Calculated properties

Mo substituting for Ti (site 2 of 2) in La4Ti3O12 (space group R-3) (1 in 6) was studied in r²SCAN+rVV10, where its ΔE<sub>sub</sub> equals 4.63 eV. a tetragonal Al1 Cu1 Pd2(100) slab (space group I4/mmm, no. 139) (slab thickness = 6.0 Å) was studied in DFT (r2SCAN), where its mean nearest-neighbor separation equals 2.558 Å, its separation of the film's two opposite outermost atomic planes equals 4.091 Å and its separation of the closest pair of atoms equals 2.541 Å. an orthorhombic Sc2 Se1 Si1(001) slab (space group Cmcm, no. 63) (slab thickness = 3.7 Å) was studied in hybrid DFT (HSE06) (remark: doubtful: it includes the strain energy of another functional's geometry), where its γ<sub>surf</sub> equals 1.25 J/m^2. Ru<sub>Pt</sub> in rhombohedral Pt1 Te1 (space group R-3m, no. 166) (1 of 14 replaced) was studied in DFT (r2SCAN), where its electronic DOS in a window of about ±0.4 eV centered on the Fermi energy equals 0.479 states/eV per atom. Within hybrid DFT (HSE06), Mn<sub>Ta</sub> in tetragonal tantalum phosphide (space group I4<sub>1</sub>md, no. 109) (doped with 25% manganese) (remark: doubtful: the moment doesn't fit the electron count, so bands are partly filled on this k-mesh) is found to have a calculated E<sub>LUMO</sub> − E<sub>HOMO</sub> of 0.000 eV, a total spin magnetic moment of the cell of 2.593 μB and a largest local spin magnetic moment μ<sub>spin</sub> of 3.853 μB. I<sub>Se</sub> (site 2 of 3) in triclinic Pb7 S4 Se3 (space group P1, no. 1) (1 of 6 replaced) was studied in hybrid DFT (HSE06), where its calculated largest gap near E<sub>F</sub> equals 0.621 eV and its calculated E<sub>LUMO</sub> − E<sub>HOMO</sub> equals 0.000 eV. Within r²SCAN+SOC, As substituting for Si in Ta2Ni2GeSi (space group Pmc21) (1 in 4) is found to have an electronic DOS in a window of about ±0.4 eV centered on the Fermi energy of 0.518 states/eV per atom. V<sub>Sn</sub><sup>×</sup> in hexagonal Rh1 Sn1 U1 (space group P-62m, no. 189) (27-atom cell, μ<sub>i</sub> = μ<sub>i</sub>(pure element)) was studied in PBEsol+D3(BJ)-ATM (remark: doubtful: it includes the strain energy of another functional's geometry), where its defect formation energy equals 3.03 eV. Sc3ZrGe2C2 (space group P3m1) was studied in DFT (r2SCAN), where its electronic DOS in a window of about ±0.4 eV centered on the Fermi energy equals 0.260 states/eV per atom. Within hybrid DFT (HSE06), La<sub>Ta</sub> (6-fold site) in Ta<sub>4</sub>AlC<sub>3</sub> MAX phase (doped with 12.5% lanthanum) is found to have an electronic DOS in a window of about ±0.4 eV centered on the Fermi energy of 0.208 states/eV per atom. Ga<sub>Si</sub> (site 1 of 2) in y-yttrium disilicate (1 of 8 replaced) was studied in r²SCAN+rVV10, where its total spin magnetic moment of the cell equals 1 μB and its largest local spin magnetic moment μ<sub>spin</sub> equals 0.144 μB. Within hybrid DFT (HSE06), a neutral Ti-on-Mn antisite in Ti2MnTe6 (space group P-3m1) (36-atom cell) is found to have a total spin magnetic moment of the cell of 10.55 μB and a largest local spin magnetic moment μ<sub>spin</sub> of 3.933 μB. Within HSEsol, a hexagonal Co4 Ni3(0001) slab (space group P6<sub>3</sub>/m, no. 176) (slab thickness = 5.9 Å) is found to have a WF of 4.77 eV. Within r²SCAN+SOC, tetragonal Ag1 Au1 Ca2 Pb4 (space group P-4m2, no. 115) is found to have an electronic DOS in a window of about ±0.4 eV centered on the Fermi energy of 0.444 states/eV per atom. Within DFT-PBEsol, a tetragonal Pd1 Sr1 Te1(110) slab (space group I4<sub>1</sub>md, no. 109) (slab thickness = 4.7 Å) is found to have a γ<sub>surf</sub> of 0.60 J/m^2. Within DFT-PBEsol, cubic Ca1 Co1 H6 Li1 (space group F-43m, no. 216) is found to have a low-frequency dielectric constant of 11.2. Within DFT-PBEsol, Ir<sub>i</sub><sup>×</sup> in tetragonal Au1 Ir2 Ti2 (space group P4/mbm, no. 127) (30-atom cell, μ<sub>i</sub> = μ<sub>i</sub>(pure element)) (remark: doubtful) is found to have a defect formation energy of 2.58 eV. Within DFT (r2SCAN), a trigonal Pt7 Rh2(10-10) slab (space group P-31m, no. 162) (slab thickness = 16.5 Å) is found to have an electronic DOS in a window of about ±0.2 eV centered on the Fermi energy of 1.804 states/eV per atom. Within PBEsol+D3, V<sub>Zn</sub><sup>×</sup> (site 6 of 7) in monoclinic Mg1 O8 Zn7 (space group Cm, no. 8) (32-atom cell, μ<sub>i</sub> = μ<sub>i</sub>(pure element)) (remark: doubtful: it includes the strain energy of another functional's geometry) is found to have a defect formation energy of 6.25 eV. Within vdW-DF3-opt1, V<sub>W</sub><sup>×</sup> (site 1 of 2) in orthorhombic N6 Nb1 Ti1 W4 (space group Pmm2, no. 25) (48-atom simulation cell) is found to have an electronic DOS in a window of about ±0.4 eV centered on the Fermi energy of 0.313 states/eV per atom. Within hybrid DFT (HSE06), Fe3Co2NiGe3 (space group Amm2) is found to have an electronic DOS in a window of about ±0.4 eV centered on the Fermi energy of 0.260 states/eV per atom, a spin polarisation near the Fermi level of -14.25 % and a largest local spin magnetic moment μ<sub>spin</sub> of 3.081 μB. orthorhombic Co1 Cu2 Mo1 Nb3 Ni1 (space group Pmm2, no. 25) was studied in hybrid DFT (HSE06) (remark: doubtful: it includes the strain energy of another functional's geometry), where its mixing energy relative to Nb<sub>3</sub>MoCo<sub>2</sub>Cu<sub>2</sub> and Nb<sub>3</sub>MoNi<sub>2</sub>Cu<sub>2</sub> in the P4mm structure equals -111.6 meV/atom. cubic Hf3 N4 V1 (space group Pm-3m, no. 221) was studied in DFT-PBEsol (remark: not the ground state), where its electronic DOS in a window of about ±0.4 eV centered on the Fermi energy equals 0.421 states/eV per atom, its spin polarisation near the Fermi level equals 29.13 %, its Hill shear modulus equals 166.5 GPa, its VRH Young's modulus equals 414.2 GPa, its largest local spin magnetic moment μ<sub>spin</sub> equals 1.390 μB and its mixing energy relative to HfN and VN in the Fm-3m structure equals 39.71 meV/atom. tetragonal Np1 Pd2 Si2 (space group I4/mmm, no. 139) was studied in r²SCAN-L (remark: not the ground state; doubtful: it includes the strain energy of another functional's geometry), where its E<sub>form</sub> equals -0.68 eV atom⁻¹.